Computed values

LDA gives Fe4C (Pm-3m) a heat of formation of 0.07 eV per atom.
LDA predicts that TiVO4 (I-4m2, no. 119) (initial space group Imm2) (remark: doubtful: it includes the strain energy of another functional's geometry) has a heat of formation of -3.06 eV per atom.
MACE-MPA-0 (machine-learned potential) gives CoAgCu2 (C2/m, no. 12) a heat of formation of 0.25 eV per atom.
r²SCAN gives CaGa5 (F-43m, no. 216) (remark: doubtful: it includes the strain energy of another functional's geometry) a heat of formation of -0.14 eV per atom.
PET-OMat-S (machine-learned potential) gives Ru2MoSi6 (Immm) a heat of formation of -0.32 eV per atom.
PBE+D3(BJ) predicts that WMoSSe3 (Cm, no. 8) has a heat of formation of -0.71 eV per atom.
PBEsol gives CuCo2CrO4 (C2/m, no. 12) a heat of formation of -0.92 eV per atom.
PBE predicts that Al3SbPAs (P3m1) has a heat of formation of -0.37 eV per atom.